Simulation summary

aluminium nitride (AlN), aluminum-site tantalum (Ta$_{Al}$), q = +1, spin 1/2, defects at 1×10²⁶ m⁻³, phonon-electron scattering omitted, mean over crystal directions by PBEsol (partly with r2SCAN force constants) + T-matrix and Boltzmann transport (remark: the same calculation in r2SCAN missed its lab check on dopants that give free carriers; the defect's scattering is probably a little low; leaves out scattering by the defect's spin or reorientation; from a small supercell, whose images affect the defect strongly; the force constants are rough; sensitive to a small gap between the defect's levels) -> lattice thermal conductivity κ$_L$ at room temperature for a boundary mean free path of 20 nm 26.9 W/mK, lattice thermal conductivity κ$_L$ at room temperature for a boundary mean free path of 100 nm 51.7 W/mK, lattice thermal conductivity κ$_L$ at room temperature for a boundary mean free path of 1000 nm 72.0 W/mK
molybdenum monophosphide (MoP) (space group P$\bar{6}$m2, No. 187), one N atom captured by the P monovacancy, nitrogen with 6 Mo in its first coordination shell by r²SCAN (remark: not checked against measurements) -> interstitial N–vacancy binding energy without zero-point correction (positive = attractive) 3.52 eV, vacancy trapping energy of interstitial nitrogen with zero-point correction (positive when trapping is favorable) 3.60 eV
amorphous 1:3:2 indium-gallium-zinc oxide, Zn atom (bonded to 4 O; 2.82 Å from the defect) at interstitial H (charge -1; as a hydroxyl; nearest metals Zn at 2.4 Å, Zn at 2.4 Å, Zn at 2.4 Å, Ga at 2.6 Å and In at 2.7 Å) by LAK on r2SCAN geometries (remark: such values missed their lab check; a learned potential made the glass; metals trap two of the electrons, and in HSE06 such forms are almost never as stable as charge +1; includes a lasting rearrangement of the glass) -> ⁶⁷Zn quadrupolar coupling constant C_Q 8.9 MHz
amorphous 5:1:6 indium-gallium-zinc oxide, In atom (bonded to 5 O; 2.80 Å from the defect) at an O vacancy (charge 0; the missing O was bonded to 3 In and 1 Zn; nearest metals Zn at 1.6 Å, In at 2.1 Å, In at 2.3 Å, In at 2.8 Å and In at 2.9 Å) by LAK on r2SCAN geometries (remark: such values missed their lab check, which had only other elements; a learned potential made the glass) -> quadrupole coupling constant C_Q of ¹¹⁵In -200 MHz
unsupported 8-cation-layer Hf$_{0.5}$Zr$_{0.5}$O$_2$ (100) slab cleaved from the tetragonal P42/nmc phase, indexed with a = 3.6 Å, b = 3.6 Å, c = 5.2 Å, alternating Hf/Zr planes, -3% in-plane biaxial strain, unpassivated by r2SCAN+rVV10 (remark: not checked against measurements; the film left that phase as it relaxed, and what it became depends on the search) -> mean cation–O bond length for 2-coordinate O at the surface 2.04 angstrom, Bader partial charge averaged over surface oxygen atoms bridging 2 cations -1.26 e, mean cation–O bond length for 3-coordinate O at the surface 2.14 angstrom, Bader partial charge averaged over surface oxygen atoms bridging 3 cations -1.32 e
gas-phase ligand exchange NbCp(CO)4 + AlCl3 → NbCl(CO)4 + AlCpCl2 by r2SCAN-D4//ωB97X-D3(BJ) (remark: not checked against measurements) -> ΔH of reaction at 298 K 142.1 kJ mol⁻¹
InGaZnO4 (space group P2/m), Ir on Ga's site, Ga and Zn ordered in rows, charge 0, spin 1, about Cs symmetry, nucleus: Zn with 4 O at 1.96 to 2.00 Å, 3.44 Å from the atom with the most spin, mean of 2 alike by HSE06 (remark: the isotropic part lacks core polarization) -> smallest-magnitude principal value of the ⁶⁷Zn hyperfine tensor 2.48 MHz, ⁶⁷Zn principal hyperfine coupling constant (intermediate in magnitude) 3.12 MHz, ⁶⁷Zn principal hyperfine coupling constant (largest in magnitude) 4.22 MHz
InP (110) surface, otherwise clean, reaction C2H5* + H* → C2H6(g) (recombinative desorption) at two top atoms that face each other across a trough (In-C2H5 and P-H), cell cross-section 1.47 nm² parallel to the surface by r2SCAN+rVV10 -> net Bader charge of the reacting In atom at the saddle point 0.97 e, net Bader charge of the reacting P atom at the saddle point -0.76 e, net Bader charge of the reacting H atom at the saddle point 0.11 e, net Bader charge of the reacting C atom at the saddle point -0.38 e
Cu2O (space group Pn-3m), Cl on O's site next to a vacancy of Cu, charge 0 by r²SCAN -> net atomic charge from Bader analysis for one O atom 2.3 Å from the center of the defect -1.05 e, 3-atom average of the Cu net atomic charge (Bader) at 2.5 Å from the defect center 0.50 e, 6-atom average of the Cu net atomic charge (Bader) at 3.2 Å from the defect center 0.57 e, 2-atom average of the Cu net atomic charge (Bader) at 3.4 Å from the defect center 0.54 e, 2-atom average of the O net atomic charge (Bader) at 3.4 Å from the defect center -1.10 e, net atomic charge from Bader analysis for one Cu atom 3.5 Å from the center of the defect 0.54 e
reaction AlCpI2* → AlCpI* + I* on Al-terminated D023-ZrAl3(110) by harmonic transition-state theory on r2SCAN+rVV10//rev-vdW-DF2 (remark: the same calculation in rev-vdW-DF2 missed its lab check on barriers) -> log10 k$_f$(200 °C) in s⁻¹ 11.5, log10 k$_f$(300 °C) in s⁻¹ 11.6, log10 k$_f$(400 °C) in s⁻¹ 11.8, log10 of the reverse rate constant in s⁻¹ at 300 °C, per site at unit coverages 8.5, log10 of the reactive sticking coefficient at 300 °C 0.0
gas-phase dissociation W(CO)5(NMe3)⁺ → W(CO)5⁺ + NMe3 by ωB97M-V//ωB97X-D3(BJ) (remark: not checked against measurements; far from the other functionals) -> dissociation energy at 0 K 2.41 eV
hydroxylated monoclinic ZrO$_2$($\bar{1}$11) surface (4.5 bridging OH/nm²), Zn atom (bonded to 2 C, and to 2 O of the surface) of intact adsorbed ZnEt2, coverage = 0.75/nm2 by HSE06 ΔSCF on r2SCAN+rVV10 geometries (remark: not checked against measurements; a bond of the surface opens) -> Zn 2p3/2 binding energy shift with respect to the Zn atom bonded to 2 C in ZnEt2 vapour -2.78 eV